Al28BC21 (R3), spin polarization neglected / DFT (r2SCAN) / formation energy: -0.15 eV/atom
Ba2TbNbO6 (I4/m) / DFT (r2SCAN) / formation energy: -3.39 eV/atom
Ra3Nb4O13 (C2/c) / DFT (r2SCAN) / formation energy: -2.97 eV/atom
AgCu8Hg4Si3Te8Se8 (C2) / r2SCAN+rVV10 / formation energy: -0.18 eV/atom
TiGeO4 (I41md) / DFT (r2SCAN) / formation energy: -2.52 eV/atom
TlGeF3 (P1) / r2SCAN+rVV10 / formation energy: -2.13 eV/atom
Hf3GaC (Pm-3m) / DFT (r2SCAN) / formation energy: -0.54 eV/atom
dimanganese trioxide (Pbca) / r2SCAN+U / formation energy: -2.02 eV/atom [measured: formation enthalpy = -958 kJ/mol, or -1.99 eV/atom (orthorhombic)]
orthorhombic nickel germanide (Pnma) / DFT (r2SCAN) / formation energy: -0.27 eV/atom
GaAlBi2 (I-42d) / r2SCAN+rVV10 / formation energy: 0.02 eV/atom
DyCuSi (P63/mmc) / DFT (r2SCAN) / formation energy: -0.74 eV/atom
TaReSi (Pnma) / r2SCAN+rVV10 / formation energy: -0.45 eV/atom
Cd3(AsO4)2 (P21/c) / r2SCAN+rVV10 / formation energy: -1.47 eV/atom [measured: Cd3(AsO4)2 (phase not stated): formation enthalpy = -1934.3 kJ/mol (298.15 K)]
ZrOsP (Pnma) / DFT (r2SCAN) / formation energy: -1.03 eV/atom
niocalite Ca7NbSi4O17F / DFT (r2SCAN) / formation energy: -3.34 eV/atom
ZrSn3 (Pm-3m) / r2SCAN+rVV10 / formation energy: -0.06 eV/atom
LaAu2In4 (Pnma) / BEEF-vdW / formation energy: -0.42 eV/atom
KYS2 (R-3m) / r2SCAN+rVV10 / formation energy: -2.21 eV/atom
Mg2PdGa3 (Cm) / DFT (r2SCAN) / formation energy: -0.37 eV/atom
Mg7Ni16GaO32 (I-42m) / r2SCAN+U / formation energy: -1.55 eV/atom
β-LuAlB4 / DFT (r2SCAN) / formation energy: -0.54 eV/atom
Mg15SnSe8S8 (Fmm2) / r2SCANh / formation energy: -1.48 eV/atom
YF3 (P-3c1) / r2SCAN+rVV10 / formation energy: -4.52 eV/atom [measured: YF3 (orthorhombic, Pnma): formation enthalpy = -1718 kJ/mol]
CeZrIn6 (P4/mmm) / DFT (PBEsol) / formation energy: -0.36 eV/atom
NiWO4 (Cmmm) / DFT (r2SCAN) / formation energy: -1.88 eV/atom [measured: NiWO4 (P2/c): formation enthalpy = -1128 kJ/mol (298 K)]
Sr3Sb2Te2S4 (R-3m) / DFT (r2SCAN) / formation energy: -1.40 eV/atom
Ca3In2Cl8 (C2/m) / r2SCAN+rVV10 / formation energy: -2.21 eV/atom
Co14Ni (P42/mnm) / DFT (r2SCAN) / formation energy: 0.06 eV/atom
(NH4)2NaInF6 (Fm-3m) / DFT (r2SCAN) / formation energy: -1.60 eV/atom
Ba3Mn2RuO9 (R-3m) / DFT (r2SCAN) / formation energy: -2.39 eV/atom
TlGe3SbTe5 (R3m) / hybrid DFT (HSE06) / formation energy: -0.12 eV/atom
Sr2ReN3 (Cmce), spin polarization neglected / DFT (r2SCAN) / formation energy: -0.81 eV/atom